Compound	Space group	System	Method	Remark	Frequency of the lowest Γ-point optical mode (negative values denote imaginary frequencies) [cm⁻¹]
ZrP2O6Cl2	P-3m1	-	SevenNet-0+D3(BJ) (machine-learned potential)	-	75.39
NiAl3	Pmmm	under biaxial strain of +1.6% in the (001) plane	EAM (force field)	-	141.4
ordered Hg0.4Cd0.6Te	R3m	-	Stillinger-Weber (force field)	-	24.79
TiNi4Al5	P4/mmm	-	SevenNet-0 (machine-learned potential)	-	65.58
CdMnSe2	R3m	-	SevenNet-0+D3(BJ) (machine-learned potential)	not the ground state	35.58
SrGeF	R-3m	-	PBEsol	-	89.46
Pd8Cd	I4/mmm	-	MACE-MPA-0 (machine-learned potential)	-	99.77
crystalline borazine (BNH2)	-	under 2 GPa	HSE06+D3(BJ)	-	63.44
Y2AlSi	Amm2	-	MACE-MPA-0 (machine-learned potential)	-	121.3
Nb3MoAl2B2	P3m1	-	PET-OMat-S (machine-learned potential)	-	81.33
Zr3Ni2Cu	P4/mmm	-	EAM (force field)	-	102.4
Mn3FePd2	P4/mmm	-	MACE-MPA-0 (machine-learned potential)	-	90.93